We ran r²SCAN+D3(BJ) on a 2D slab of 1T-SnSe2 (P-3m1, No. 164) (4 layers) and found that its nearest-neighbor distance averaged over all atoms is 2.712 Å, its separation of the outermost nuclei along the surface normal is 21.86 Å and its mean spacing of neighbouring layers is 6.237 Å.
We ran r²SCAN on a trigonal AlBNSb(11-20) slab (P3m1, No. 156) (3.4 Å film) and found that its surface energy is 0.22 J m-2.
We ran SevenNet-l3i5 (machine-learned potential) on orthorhombic FeCoB2 (Amm2, No. 38) and found that its atomic volume is 7.9 Å^3/atom.
When a trigonal CdZn2Se3(11-20) slab (P3m1, No. 156) (8.3 Å film) is calculated with HSE06@PBE, the calculated direct gap Eg,dir is 2.459 eV.
When SiO2 (α-quartz, P3121) is measured, the band gap is 8.9 eV. When SiO2 (P6222) is calculated with HSE06@PBE, the calculated band gap is 7.38 eV.
When trigonal Cs3Sn2PbI9 (P-3m1, No. 164) is calculated with r²SCAN, the atomic volume is 49.1 Å^3/atom.
Measurements on NbS2 (phase not stated) find a formation enthalpy of -356 kJ/mol (298.15 K). We ran PBE+D3(BJ) on 3R-NbS2 and found that its E_form is -1.17 eV atom⁻¹.
When an orthorhombic Pd2GeSi(100) slab (Pmn2_1, No. 31) (8.7 Å film) is calculated with PBE, the surface energy is 1.18 J m-2.